DFT results

According to r²SCAN, Sc on Si(001) has an interfacial energy σ of -2.00 J/m^2.
At the r²SCAN level, Rh2Ge on Ge(110) shows an interfacial energy σ of 0.304 J/m^2.
At the r²SCAN level, Y on SiGe(001) shows an interfacial energy σ of -2.07 J/m^2.
According to r²SCAN, Ta$_{5}$Si$_{3}$ deposited on Si(111) has an interfacial energy σ of 1.37 J/m^2.
According to r²SCAN, NbSi$_{2}$ deposited on BAs(110) has an interfacial energy σ of 1.73 J/m^2.
At the r²SCAN level, Y$_{3}$Si$_{5}$ deposited on SiGe(001) shows an interfacial energy σ of 0.659 J/m^2.
According to r²SCAN, MoSi$_{2}$ deposited on AlGaSb$_{2}$(110) has an interfacial energy σ of 1.60 J/m^2.
At the r²SCAN level, Pt$_{2}$Si deposited on CdZnTe$_{2}$(001) shows an interfacial energy σ of 0.953 J/m^2.
According to r²SCAN, Ru deposited on CdSe(0001) has an interfacial energy σ of 1.53 J/m^2.
According to r²SCAN, PtSi on SiGe(110) has an interfacial energy σ of 0.861 J/m^2.
According to r²SCAN, Lu deposited on ZnTe(001) has an interfacial energy σ of -1.73 J/m^2.
At the r²SCAN level, ZrSi$_{2}$ deposited on ZnS(001) shows an interfacial energy σ of -0.279 J/m^2.
According to r²SCAN, CoSi$_{2}$ deposited on AlP(001) has an interfacial energy σ of 1.32 J/m^2.
According to r²SCAN, Au deposited on Si(111) has an interfacial energy σ of 0.468 J/m^2.
At the r²SCAN level, W deposited on AlSb(001) shows an interfacial energy σ of 1.70 J/m^2.
According to r²SCAN, NiSi$_{2}$ deposited on CdS(0001) has an interfacial energy σ of 0.890 J/m^2.